Computed values

## Ru(cymene)(chd) adsorbed on Ru(0001) precovered with 5.7 CO per nm², 1.59 nm² cell, chd: 1,3-cyclohexadiene, cymene: p-cymene
optB88-vdW//rev-vdW-DF2 results
remark: the same calculation in rev-vdW-DF2 missed its lab check on clean surfaces
adsorption energy (negative if bound): -2.06 eV
change in adsorption energy from the clean surface (positive if weaker): -0.30 eV

## monoclinic ZrO2, Ir-on-Zr substitution, net magnetization 4 μB (q = +3), 3 μB (q = +2)
r2SCAN results
remark: the spin is unsure; one charge would lose its carrier to a band; such values missed their lab check
effective phonon energy (charge +3, along the +3/+2 configuration coordinate): 29 meV
relaxation energy (charge +2, from the geometry of charge +3): 0.95 eV
Huang Rhys factor (charge +2, from the geometry of charge +3): 22
effective phonon energy (charge +2, along the +3/+2 configuration coordinate): 36 meV
emission width at 0 K (electron capture at charge +3): 0.52 eV

## reconstructed amorphous Al2O3 with F, one impact of a neutral 15 eV Ar atom, incident along the surface normal, impact point 0.1 Å from the centre of the widest gap among the topmost atoms, path 0.39 Å from Al at 1.4 Å below the top and 1.55 Å from O at 0.9 Å below the top, substrate at 0 K
r²SCAN molecular dynamics results
remark: one trajectory, not a mean; a learned potential made the glass
greatest recoil energy of any of the slab's F atoms: 0.15 eV

## clean (0001) surface of hexagonal La2O3, Hf atom (bonded to 4 Cl, and to O of the surface) of intact adsorbed HfCl4, surface concentration Γ = 0.83 nm⁻²
r²SCAN on r²SCAN+rVV10 geometries results
remark: a little less sure, as it converged slowly
Bader charge of Hf (with the core hole, counting its charge): 2.43 e
adsorbate's gain of Bader electrons with the core hole (which overstates the charge transfer): 0.32

## atomic I adsorbed on Si-terminated TaSi2(10-12) precovered with 11.8 Si per nm², 1.53 nm² cell
rev-vdW-DF2 results
remark: this method missed its lab check on clean surfaces
adsorption energy (negative if bound): -2.65 eV

## bare RuAl(110), ordered monolayer of the amine C4H11N (R-NH2 → RNH2*, R = butyl), 5.32 molecules per nm², 2 per cell
optB88-vdW on rev-vdW-DF2 geometries results
remark: not checked against measurements; r2SCAN+rVV10's magnetism here may be an artefact; noisy by about 0.05 eV
work function of the uncoated surface: 4.91 eV

## NbN in P-6m2, In on Nb's site, rich limits set by the pure elements or spontaneous vacancies, ignoring other compounds
r2SCAN results
remark: not checked against measurements
solution energy (Nb-rich, In from bulk In): 5.17 eV
solution energy (N-rich, In from bulk In): 2.51 eV

## amorphous Cr3Si (a-Cr3Si), melt-quench structure, spins initialised parallel
r²SCAN on PBEsol geometries results
remark: from only one cell; this functional tends to overestimate metals' moments; a learned potential made the glass
density of states at the Fermi level: 0.75 states/(eV atom)
energy above the Pm-3n crystal: 0.355 eV/atom

## C in Fd-3m, no. 227, Ga substitutional, charge +1, spin 1, about C3v symmetry, nucleus: C with 4 C at 1.53 to 1.54 Å, 2.35 Å from the atom with the most spin, mean of 6 alike
HSE06 results
remark: probably depends on the cell's size
isotropic ¹³C hyperfine coupling a: 6.59 MHz
axial ¹³C hyperfine coupling b (A∥ = a + 2b): 2.64 MHz
net spin on the atom (in its Voronoi cell): 0.037 electrons
net s spin on the atom (in its PAW sphere): 0.003 electrons
net p spin on the atom (in its PAW sphere): 0.027 electrons

## hydroxylated bixbyite In2O3(111), with 3.4 bridging OH per nm², reaction O-H* + Ti(OiPr)4 → O-Ti(OiPr)3* + iPrOH (first ligand exchange), 1.78 nm² cell
RPBE//r²SCAN+rVV10 results
remark: r2SCAN+rVV10 missed its lab check on barriers; a more strongly bound state lies off this path
activation barrier (from the adsorbed state): 0.30 eV

## amorphous multicomponent oxide with In, Ga and Zn cations in a mole ratio of 4:1:1, O atom (bonded to 3 In; 2.81 Å from the defect) at an O vacancy holding one H (charge -1; as H on metal; the missing O was bonded to 3 In; nearest metals In at 2.0 Å, In at 2.1 Å, In at 2.3 Å, In at 3.1 Å and In at 3.3 Å)
r2SCAN results
remark: not checked against measurements; a learned potential made the glass; metals trap two of the electrons, and in HSE06 such forms are almost never as stable as charge +1; includes a lasting rearrangement of the glass; without the cell's charged background, about 0.2 eV higher per unit of positive charge; with the core hole its sign may differ
initial-state O 1s binding-energy shift (relative to its element's mean in the defect-free film): -0.41 eV
initial-state O 1s binding-energy shift (relative to the same atom without the defect): -0.22 eV

## zinc-blende InP in F-43m, Mg on In's site next to N on P's site, charge -1, C3v symmetry, local vibrational mode: the 3rd highest of 4, in a phonon gap
r2SCAN results
remark: its lab check passed, but had no case like this
harmonic wavenumber: 231 cm-1
harmonic wavenumber (64-site cell, one k-point): 224 cm-1
harmonic wavenumber (¹⁵N in place of ¹⁴N at the defect's N): 230 cm-1
harmonic wavenumber (²⁶Mg in place of ²⁴Mg at the defect's Mg): 227 cm-1

## AlCl4 on the Al-terminated (100) surface of NiAl
rev-vdW-DF2 results
remark: this method missed its lab check; some starts fell apart, so it may be short-lived
formation energy (against Al(s), HCl(g) and H2(g)): -7.38 eV

## bare TiN(100) facet, reaction WF5* → WF4* + F* (further dissociation; following WF6 → WF5* + F*; the grafted W is bonded to one N of the surface), in-plane supercell area 1.16 nm²
transition-state theory on r²SCAN+rVV10 results
remark: not checked against measurements; its electronic state is in doubt
log10 of the rate constant of crossing the barrier in s⁻¹ (100 °C): -5.0
log10 of the rate constant of crossing the barrier in s⁻¹ (200 °C): -1.3
log10 of the rate constant of crossing the barrier in s⁻¹ (300 °C): 1.2
log10 of the rate constant of crossing the barrier in s⁻¹ (400 °C): 2.9

## reaction Rh(C2H4)2(Cp)* → Rh(C2H4)2* + (Cp)* on Rh(111) precovered with 5.1 O per nm², slab cell with a surface area of 1.57 nm²
harmonic transition-state theory on r²SCAN+rVV10//rev-vdW-DF2 results
remark: the same calculation in rev-vdW-DF2 missed its lab check on clean surfaces' barriers; the energy of spin polarization is rev-vdW-DF2's; any barrier to entering the layer is left out; only an estimate, as no saddle converged; the slab's lower magnetic state isn't used; may be too fast, as any rise to the separated fragments isn't counted
log10 of the reaction probability per collision from the gas (300 °C, if the layer doesn't block it): 0.0

## NiSi2 in Fm-3m, no. 225, vacancy-mediated migration of La, substituting for Si, as a complex with a vacant Si site
RPBE on r²SCAN geometries results
remark: not checked against measurements; an upper bound; activation energies built on it missed their lab check
migration barrier (in all three dimensions): 1.75 eV